Q: What does PBEsol ΔSCF on HSE06 geometries give for an O atom (bonded to 1 H at 0.97 Å, 2 Zn at 2.05 to 2.15 Å and 1 In at 2.30 Å; bonded to the added H; 5.2 Å into the amorphous InGaZnO4 from the interface) at interstitial H (charge +1; 6.0 Å into the amorphous InGaZnO4 from the interface) in a stack of a-SiO<sub>2</sub>/a-InGaZnO<sub>4</sub> stack (remark: atoms' shifts narrowly missed their lab check; one small model of the interface)?
A: The O 1s binding energy shift relative to the average inside the defect-free amorphous InGaZnO<sub>4</sub> is 1.33 eV, the O 1s core-level shift in the initial-state approximation, relative to the average for atoms inside the amorphous InGaZnO<sub>4</sub> in the absence of the defect is 0.74 eV and the O 1s binding energy shift arising from final-state effects, relative to the average line inside the amorphous InGaZnO<sub>4</sub> in the absence of the defect is 0.59 eV.